Computed values

When LiBr·H2O (Cmcm) is calculated with r2SCAN meta-GGA, the rms displacement of H along the a axis at 298 K is 0.180 Å, the u_rms(H) along b at 298 K is 0.220 Å, the root-mean-square displacement of hydrogen along the c axis at 298 K is 0.206 Å, the rms displacement of Br along the a axis at 298 K is 0.133 Å, the u_rms(Br) along b at 298 K is 0.143 Å and the root-mean-square displacement of bromine along the c axis at 298 K is 0.136 Å. We ran r2SCAN+rVV10 on BaCdSbF (P4/nmm, no. 129) and found that its root-mean-square displacement of fluorine along the c axis at 298 K is 0.125 Å and its rms displacement of F perpendicular to c at 298 K is 0.116 Å.